Calculated properties

crystal, case, functional, remark, Hf 4f7/2 chemical shift referenced to the substrate's own Hf 4f7/2 line [eV], ΔBE_final(Hf 4f7/2) vs. substrate peak [eV]
"fluorinated monoclinic HfO2(-111), with 18.3 F per nm²", "surface Hf atom (bonded to 4 F and O, and to N of the adsorbate; 0.1 Å above the adsorbate-free surface's top heavy atom) beside intact adsorbed Hf(NEtMe)4, coverage 0.76 per nm²", r²SCAN ΔSCF on r²SCAN+rVV10 geometries, "its lab check passed, but had no case like this; the surface is metastable, as it has a lower form; a bond of the surface opens; less sure, as electrons probably drifted into a level that the hole pulls down; less sure for a transition metal in a compound", 0.35, 0.31